First-principles data

As measured, MgTe (P63mc) has a band gap of 3.49 eV (β, wurtzite, direct). Calculations on wurtzite MgTe with DD-RSH-CAM with spin-orbit coupling yield a computed band gap of 3.8 eV.
Calculations on ReMgN3 (space group No. 67) with HSE yield a computed band gap of 1.2 eV.
Calculations on CsN3O6 (space group No. 1) with GW (G₀W₀@HSE06) yield a computed band gap of 5.7 eV.
With r2SCAN0, we obtain for CsPO3 (space group P-421c) a computed band gap of 7.6 eV.
With r2SCAN+rVV10, we obtain for Bi2YSbTe6 (space group No. 14) a computed band gap of 0.9 eV.
Calculations on BaB5O7N (space group No. 4) with an optimally tuned hybrid with spin-orbit coupling yield a computed band gap of 10.0 eV.
Calculations on Sc2NiO5 (space group No. 12) with r2SCAN+U yield a computed band gap of 1.6 eV.
In experiments on LiCl (phase not stated), the band gap is 9.4 eV (minimum gap). Calculations on LiCl (space group No. 194) with HSE yield a computed band gap of 7.7 eV.
Experimentally, SnCa2S4 (orthorhombic) has a band gap of 2.32 eV. Calculations on SnCa2S4 (space group No. 65) with DD-r2SCANH with spin-orbit coupling yield a computed band gap of 2.6 eV.
With r²SCAN, we obtain for VCdCs3Se5 (space group No. 12) a computed band gap of 0.7 eV.
Calculations on CeKCl3 (space group No. 62) with r2SCAN+U yield a computed band gap of 0.1 eV.
Calculations on InSbTe3 (space group No. 160) with HSE yield a computed band gap of 0.3 eV.